Simulation summary

| formula | system | theory | remark | result |
|---|---|---|---|---|
| Pd_Ni in a-Ni$_{50}$Ta$_{50}$ | unweighted average over sites | DFT (r2SCAN) | not checked against measurements; a learned potential made the glass; only 2 sites gave a value; sites were chosen for an easy hop of the host's atom | binding energy to a neighboring Ni vacancy (positive = attractive) 0.20 eV; migration energy for exchange with a neighbouring Ni vacancy 1.51 eV |
| Hf_Ni in a-Ni$_{50}$Ta$_{50}$ | unweighted average over sites | RPBE on r²SCAN geometries | not checked against measurements; a learned potential made the glass; some hops differ from the host atom's; only 2 sites gave a value; sites were chosen for an easy hop of the host's atom | binding energy to a neighboring Ni vacancy (positive = attractive) 0.29 eV |
| Pt_Ni in a-Ni$_{50}$Zr$_{50}$ | unweighted average over sites | PBEsol on r²SCAN geometries | not checked against measurements; a learned potential made the glass; only 2 sites gave a value; sites were chosen for an easy hop of the host's atom | binding energy to a neighboring Ni vacancy (positive = attractive) 0.05 eV; migration energy for exchange with a neighbouring Ni vacancy 0.32 eV |